Simulation summary

mBEEF run on SrRu2SiP [I4mm] finished: heat of formation = -0.79 eV per atom
PBEsol run on tetragonal Pb₅SSe₃Te [I4mm], -2.25% axial strain in the [001] direction finished: elastic strain energy = 4.582 meV per atom, uniaxial normal stress (compression negative) = -2.634 GPa
LMBJ run on rhombohedral Sc₆YBiO₁₂ [R-3] finished: hole effective mass (harmonic mean over directions) = 2.923 m0
r²SCAN run on tetragonal Pt₄NiHg [P4/mmm] finished: density of electronic states g(E) within roughly 0.4 eV on either side of the Fermi level = 0.713 states/eV per atom, spin polarization near the Fermi level = -20.05 %, max. Γ phonon freq. (computed cell) = 237.9 1/cm, maximum atom-resolved spin moment = 1.065 μ_B
PBEsol run on MgZnHgO3 [P2/m] (remark: doubtful) finished: hole effective mass (harmonic mean over directions) = 1.113 m0
MACE-MPA-0 (machine-learned potential) run on tetragonal ZrIrRhIn [I-4m2] finished: frequency of the lowest Γ-point optical mode (negative values denote imaginary frequencies) = 110.6 1/cm
vdW-DF3-opt2 run on cubic HfRe [Pm-3m] finished: V/N = 17.3 Å³/atom
r²SCAN run on Mg2TiRh4In [P4/mmm] finished: heat of formation = -0.73 eV per atom
HSE06 run on tetragonal GePdNi₂Si₂ [P4mm], constrained to the PtPdNi₂Si₂ lattice finished: calculated energy gap = 0.00 eV
r²SCAN run on monoclinic Rb₂ThAu₂Te₄ [C2/m], constrained to the K₂ThAu₂Te₄ lattice (remark: doubtful) finished: mean high-frequency relative permittivity = 7.051, directionally averaged long-wavelength refractive index = 2.655
rSCAN run on L12 Ni₃Ge [Pm-3m] finished: mean Fermi speed = 1.525 10⁵ m/s
r²SCAN run on rhombohedral InAlN₂ [R-3m] (remark: without LO-TO splitting) finished: highest-frequency Γ mode without LO–TO splitting = 636 1/cm
LDA run on K2Li2ZrSe4 [C2/m] finished: V/N = 22.6 Å³/atom
LDA (VWN) run on orthorhombic Li₂Ga [Cmcm], -2% axial strain in the [010] direction finished: density of electronic states g(E) within roughly 0.2 eV on either side of the Fermi level = 0.236 states/eV per atom
rVV10 run on TaO2 [P-3m1] finished: crystal density = 9.188 g/cm3, average nearest-neighbor distance ⟨d_NN⟩ = 2.101 Å, lattice parameter a = 3.091 Å, c lattice constant = 4.651 Å, avg. NN distance at the O site (3 neighbors) = 2.101 Å [experiment: TaO2 (P42/mnm): density 9950 kg/m³]
HISS run on PbTiF6 [Fm-3m] finished: calculated energy gap = 5.99 eV